| Formula | System | Theory | Remark | Bond dissociation enthalpy at 298 K [kJ/mol] |
|---|---|---|---|---|
| gas-phase reaction Ni(C2Me2)(CO)3 → Ni(CO)3 + butyne | C2Me2: 2-butyne, butyne: 2-butyne | CCSD(T)//PBE0-D3(BJ) | - | 75.8 |
| gas-phase reaction IrF4 → IrF3 + F | - | ωB97M(2)//PBE0-D3(BJ) | not checked against measurements | 375.8 |
| gas-phase reaction Mg(OtBu)2 → Mg(OtBu) + OtBu | - | CCSD(T)//PBE0-D3(BJ) | not checked against measurements | 409.6 |
| gas-phase reaction W(iBu)F5 → WF5 + iBu | - | r2SCAN-D4//PBE0-D3(BJ) | - | 203.6 |